Rh (space group Fm-3m), under a constant hydrostatic pressure of 4 GPa, in tension along [111], other stresses relaxed, stress and strain counted from the hydrostatic state / DFT (r2SCAN) (remark: run without spin, though a magnetic state lies lower at the highest stress; past the first instability in r2SCAN) / bond length d of the most stretched Rh–Rh pair at a tensile strain of 25% 3.111 Å / bond length d of the most stretched Rh–Rh pair at a tensile strain of 27.5% 3.158 Å